DFT results

formula	space group	system	theory	result
InAlSb$_2$	P$\bar{4}$m2	+4.5% shear strain between [001] and [110]	LDA	mean distance to the nearest neighbour 2.683 Å; shortest distance from In to its first shell of neighbours 2.769 Å; longest distance from In to its first shell of neighbours 2.795 Å
ZrSnSe$_4$	-	nanosheet, -2.4% biaxial strain in its plane	PBEsol	mean distance to the nearest neighbour 2.668 Å; height between the outermost atoms 3.275 Å; shortest distance from Sn to its first shell of neighbours 2.677 Å; longest distance from Sn to its first shell of neighbours 2.753 Å
YSi$_2$NbO$_8$	I$\bar{4}$	-3.6% biaxial strain in the (001) plane, other dimensions held	PBE	mean distance to the nearest neighbour 1.719 Å; shortest distance from O to its first shell of neighbours 1.643 Å; longest distance from O to its first shell of neighbours 1.650 Å
BaPbSn$_2$O$_6$	I4mm	on the lattice of BaPbTi2O6	PBEsol	mean distance to the nearest neighbour 2.118 Å; mean distance from the Sn site to its 5 nearest neighbours 1.976 Å